Simulation summary

AuGaMg (space group P-62m, #189) (temperature: 800) was studied in PET-MAD, by classical dynamics, where its mean linear thermal expansion from 300 K to 800 K in dynamics under a universal potential equals 23.8 10⁻⁶/K.
ε-Cu3Sn (space group Pmmn, #59) (temperature: 800) was studied in PET-MAD, by classical dynamics, where its mean linear thermal expansion from 300 K to 800 K in dynamics under a universal potential equals 24.1 10⁻⁶/K.